First-principles data

At the optB88-vdW on rev-vdW-DF2 geometries level, an ordered monolayer of the phosphonic acid C18H39O3P (R-PO(OH)2 → RPO3H* + H*, R = octadecyl, H* on a surface anion) on clean (001) surface of monoclinic HfO₂ (2-molecule cell, 2.53 molecules/nm²) (remark: this kind of calculation missed its lab check; such changes were mostly too negative; protons moved, so the layer isn't quite the equation's product; includes a rearrangement of the surface) shows a work function shift relative to the uncoated surface, from the vacuum potential step in the absence of band bending of -1.19 eV.
At the r2SCAN+rVV10 on rev-vdW-DF2 geometries level, an ordered monolayer of the carboxylic acid C7H6O2 (R-COOH → RCOO* + H*, R = phenyl, H* on a surface anion) on clean anatase TiO₂(101) surface (2-molecule cell, 5.17 molecules/nm²) (remark: this kind of calculation missed its lab check; such changes were mostly too negative; protons moved, so the layer isn't quite the equation's product) shows a work function shift relative to the uncoated surface, from the vacuum potential step in the absence of band bending of -2.15 eV.
According to rev-vdW-DF2, an ordered monolayer of the aminosilane C12H29NSi (O-H* + R-SiMe2(NMe2) → O-SiMe2R* + HNMe2, R = octyl) on (0001) surface of β-Si₃N₄ with OH and NH coverages of 6.0 and 6.0 nm⁻² (1-molecule cell, 2 molecules/nm²) (remark: this kind of calculation missed its lab check; such changes were mostly too negative) has a work function shift relative to the uncoated surface, from the vacuum potential step in the absence of band bending of -1.09 eV.
At the r2SCAN+rVV10 on rev-vdW-DF2 geometries level, an ordered monolayer of the alkene C8H8 (Si-H* + R-CH=CH2 → Si-CH2CH2R*, R = phenyl) on Si(111):H (1 H per topmost Si) (2-molecule cell, 3.13 molecules/nm²) (remark: this kind of calculation missed its lab check; such changes were mostly too negative) shows a work function shift relative to the uncoated surface, from the vacuum potential step in the absence of band bending of -0.41 eV.
According to r2SCAN+rVV10 on rev-vdW-DF2 geometries, an ordered monolayer of the phosphonic acid C12H27O3P (R-PO(OH)2 → RPO3* + H2, R = dodecyl) on clean Cu(111) (2-molecule cell, 5.21 molecules/nm²) (remark: this kind of calculation missed its lab check; such changes were mostly too negative; includes a rearrangement of the surface; without spin, though the layer may be magnetic) has a coating-induced work function change of -0.59 eV.
At the r2SCAN+rVV10 on rev-vdW-DF2 geometries level, an ordered monolayer of the thiol C11H24S (R-SH → RS* + ½ H2, R = undecyl) on clean Ag(111) (2-molecule cell, 3.97 molecules/nm²) (remark: this kind of calculation missed its lab check; without the metal adatoms that real thiolates bind; such changes were mostly too negative) shows a coating-induced work function change of -0.64 eV.
According to BEEF-vdW on rev-vdW-DF2 geometries, an ordered monolayer of the carboxylic acid C12H24O2 (R-COOH → RCOO* + ½ H2, R = undecyl) on clean Mo(110) (1-molecule cell, 4.77 molecules/nm²) (remark: this kind of calculation missed its lab check; such changes were mostly too negative; a carboxylate has bent over, and binds through its carbon too) has a coating-induced work function change of -0.63 eV.
At the rev-vdW-DF2 level, an ordered monolayer of the aminosilane C8H21NSi (O-H* + R-SiMe2(NMe2) → O-SiMe2R* + HNMe2, R = butyl) on hydroxyl-terminated α-Al₂O₃(0001) (bridging OH, 15.3 nm⁻²) (2-molecule cell, 2.56 molecules/nm²) (remark: this kind of calculation missed its lab check; such changes were mostly too negative) shows a work function shift relative to the uncoated surface, from the vacuum potential step in the absence of band bending of 0.32 eV.
At the r2SCAN+rVV10 on rev-vdW-DF2 geometries level, an ordered monolayer of the phosphonic acid C6H7O3P (R-PO(OH)2 → RPO3H* + H*, R = phenyl, H* on a surface anion) on bare monoclinic WO3(001) (1.84 molecules per nm², 1 per cell) (remark: this kind of calculation missed its lab check; such changes were mostly too negative; protons moved, so the layer isn't quite the equation's product) shows a work function shift relative to the uncoated surface, from the vacuum potential step in the absence of band bending of -1.25 eV.
According to r2SCAN+rVV10 on rev-vdW-DF2 geometries, an ordered monolayer of the aminosilane C16H21NSi (O-H* + R-SiMe2(NMe2) → O-SiMe2R* + HNMe2, R = biphenyl-4-yl) on α-quartz SiO2(0001) with 9.7 geminal silanols per nm² (2.44 molecules per nm², 2 per cell) (remark: this kind of calculation missed its lab check; such changes were mostly too negative; includes a rearrangement of the surface) has a work function shift relative to the uncoated surface, from the vacuum potential step in the absence of band bending of -0.46 eV.
At the optB88-vdW on rev-vdW-DF2 geometries level, an ordered monolayer of the phosphonic acid C4H11O3P (R-PO(OH)2 → RPO3H* + ½ H2, R = butyl) on clean Co(0001) (1-molecule cell, 4.76 molecules/nm²) (remark: this kind of calculation missed its lab check; such changes were mostly too negative; noisy by about 0.05 eV) shows a coating-induced work function change of -1.69 eV.
According to r2SCAN+rVV10 on rev-vdW-DF2 geometries, an ordered monolayer of the alkyne C20H38 (R-C≡CH → RCC* + ½ H2, R = octadecyl) on bare Au(111) (5.49 molecules per nm², 2 per cell) (remark: this kind of calculation missed its lab check; such changes were mostly too negative; without the herringbone reconstruction) has a coating-induced work function change of -2.18 eV.
At the optB88-vdW on rev-vdW-DF2 geometries level, an ordered monolayer of the thiol C10H5F17S (R-SH → RS* + ½ H2, R = 1H,1H,2H,2H-perfluorodecyl) on clean W(110) (1-molecule cell, 2.83 molecules/nm²) (remark: this kind of calculation missed its lab check; such changes were mostly too negative; noisy by about 0.05 eV) shows a coating-induced work function change of -0.07 eV.
According to BEEF-vdW on rev-vdW-DF2 geometries, an ordered monolayer of the carboxylic acid C19H38O2 (R-COOH → RCOO* + H*, R = octadecyl, H* on a surface anion) on clean (-111) surface of monoclinic ZrO₂ (2-molecule cell, 4.51 molecules/nm²) (remark: this kind of calculation missed its lab check; such changes were mostly too negative) has a work function shift relative to the uncoated surface, from the vacuum potential step in the absence of band bending of -1.20 eV.
According to optB88-vdW on rev-vdW-DF2 geometries, an ordered monolayer of the amine C6H7N (R-NH2 → RNH2*, R = phenyl) on uncoated Cu₂O(111) substrate (1-molecule cell, 3.23 molecules/nm²) (remark: this kind of calculation missed its lab check; such changes were mostly too negative; a non-stoichiometric surface may be more stable; includes a rearrangement of the surface) has a work function shift relative to the uncoated surface, from the vacuum potential step in the absence of band bending of -1.91 eV.
At the BEEF-vdW on rev-vdW-DF2 geometries level, an ordered monolayer of the phosphonic acid C4H11O3P (R-PO(OH)2 → RPO3H* + H*, R = butyl, H* on a surface anion) on bare wurtzite ZnO(10-10) (2.39 molecules per nm², 2 per cell) (remark: this kind of calculation missed its lab check; such changes were mostly too negative; protons moved, so the layer isn't quite the equation's product) shows a work function shift relative to the uncoated surface, from the vacuum potential step in the absence of band bending of -0.31 eV.